Simulation summary

HSE06+D3 run on monoclinic C₂I₄O₂Pt₂ [C2/c], pressurized to 2 GPa finished: volume = 25.8 Å³ per atom
DFT-LDA run on rhombohedral Ba₂CoB₂O₆ [R-3m], under biaxial strain of +3.6% in the (0001) plane, other dimensions fixed finished: electron spin polarization in an energy window around EF = -99.97 %, maximum site-projected spin moment = 2.520 μB
optB88-vdW run on TaSSe [R3m] finished: formation energy per atom = -1.07 eV per atom
DFT-LDA run on monoclinic Hf₂MoSe₆ [C2/m] finished: magnetization M = 0.12 Bohr magnetons per atom
DFT (PBEsol) run on monoclinic CsInSe₃ [Cc] finished: effective mass of electrons = 0.61 m₀
PET-OMat-S (machine-learned potential) run on tetragonal PtCu₈ [I4/mmm] finished: bulk modulus = 153 GPa
DFT (PBEsol) run on cubic Cu₃HgTe₄ [P-43m] finished: mean density of states in a window of roughly ±0.2 eV centred on EF = 0.556 states/eV per atom
r2SCAN meta-GGA run on monoclinic Ni₅Ge [C2/m], +2% equibiaxial strain in (100) finished: mean density of states in a window of roughly ±0.2 eV centred on EF = 0.984 states/eV per atom, electron spin polarization in an energy window around EF = -56.24 %, maximum site-projected spin moment = 0.463 μB, strain-induced change in total energy = 9.811 meV per atom, ⟨σ∥⟩ (tension positive) = 6.926 GPa
HSE06 hybrid DFT run on triclinic MnC₁₈N₅H₁₆O₄ [P-1], uniaxial [001] strain of +4.5% finished: maximum site-projected spin moment = 3.438 μB
r2SCAN meta-GGA run on hexagonal Hf₃IrHg₂Al₃ [P-62m], pressurized to 12 GPa finished: volume = 17.1 Å³ per atom
r2SCAN meta-GGA run on hexagonal MgZnSi [P6₃/mmc] finished: calculated band gap Eg = 0.00 eV
DFT (PBEsol) run on Rh5Ni4 [C2/m] finished: mean density of states in a window of roughly ±0.2 eV centred on EF = 1.746 states/eV per atom, maximum site-projected spin moment = 0.383 μB